Simulation summary

r²SCAN run on orthorhombic TaVN2 (Pmm2, orthorhombic) (remark: doubtful: it includes the strain energy of another functional's geometry) finished: ΔH_f = -1.3 eV/atom
PET-MAD-S 1.6 (machine-learned potential) run on PbSi6C7 (R3m), -1% biaxial strain in the (0001) plane finished: E_strain = 3.357 meV atom⁻¹, average in-plane normal stress (+ tensile, − compressive) = -4.844 GPa
GGA-PBEsol run on tetragonal Zr2N2O (I4/mmm, tetragonal) (remark: doubtful) finished: directionally averaged hole effective mass (harmonic mean) = 0.648 m0
GGA-PBE run on orthorhombic hafnium germanate (Cmmm, orthorhombic), under biaxial strain of +2% in the (001) plane finished: calculated min. direct gap = 1.710 eV